HSE gives K2NaY2(AsO4)3 (I41/acd) a net magnetic moment of 0.0 μB/atom.